Calculated properties

## amorphous HfO2 on amorphous SiO2, O vacancy with added H (charge -1; 1.6 Å into the amorphous HfO2 from the interface; nearest its centre are H at 0.0 Å, Hf at 2.0 Å and Hf at 2.0 Å) in a stack
PBEsol on HSE06 geometries results
remark: atoms' shifts narrowly missed their lab check; one small model of the interface; includes a wider rearrangement of the stack; atoms move off their sites
initial-state Hf 4f binding-energy shift caused by the defect (mean over 2 atoms 2.0 Å from the defect's centre): -0.32 eV
initial-state O 1s binding-energy shift caused by the defect (one atom 2.3 Å from the defect's centre): -0.30 eV
initial-state O 1s binding-energy shift caused by the defect (one atom 2.5 Å from the defect's centre, the lower in value of 2 sorts there): -0.50 eV
initial-state O 1s binding-energy shift caused by the defect (one atom 2.5 Å from the defect's centre, the higher in value of 2 sorts there): -0.26 eV
initial-state Hf 4f binding-energy shift caused by the defect (one atom 2.7 Å from the defect's centre): -0.16 eV
initial-state O 1s binding-energy shift caused by the defect (mean over 2 atoms 2.7 Å from the defect's centre): -0.31 eV